Calculated properties

PtNi3Al4 [P4/mmm], +2.4% biaxial strain in the (001) plane
functional: GGA-PBEsol
remark: doubtful: it includes the strain energy of another functional's geometry
energy relative to the unstrained structure: 6.708 meV atom⁻¹

ordered Mg0.5Zn0.5O [R3m, #160], -2.25% biaxial strain in the (10-10) plane, other dimensions held
functional: rigid-ion Morse (force field)
energy relative to the unstrained structure: 12.06 meV atom⁻¹
average in-plane stress (tensile positive): -7.587 GPa

ordered Sn0.5Ge0.5 [R3m, #160], +2% biaxial strain in the (0001) plane
functional: MACE-MPA-0 (machine-learned potential)
energy relative to the unstrained structure: 5.310 meV atom⁻¹
average in-plane stress (tensile positive): 1.398 GPa

ordered In0.4Ga0.6P [R3m, #160], -1.5% biaxial strain in the (0001) plane
functional: PET-OMat-S (machine-learned potential)
energy relative to the unstrained structure: 4.824 meV atom⁻¹
average in-plane stress (tensile positive): -2.302 GPa

Ga2InP3 [P3m1, #156], -1.5% biaxial strain in the (0001) plane
functional: GFN1-xTB (tight binding)
energy relative to the unstrained structure: 4.826 meV atom⁻¹
average in-plane stress (tensile positive): -2.260 GPa

HfO6RuSr2 [C2/m, #12], +1% biaxial strain in the (001) plane
functional: MACE-MPA-0 (machine-learned potential)
energy relative to the unstrained structure: 1.880 meV atom⁻¹
average in-plane stress (tensile positive): 2.269 GPa

Al7Co4Cu3 [P3m1, #156], -1.6% uniaxial strain along [11-20]
functional: MACE-MPA-0 (machine-learned potential)
energy relative to the unstrained structure: 1.351 meV atom⁻¹
σ (uniaxial, tension positive): -2.155 GPa

BiSb3SeTe5 [R3m], +3% uniaxial strain along [1-100]
functional: PBE+D3(BJ)
energy relative to the unstrained structure: 4.379 meV atom⁻¹
σ (uniaxial, tension positive): 1.510 GPa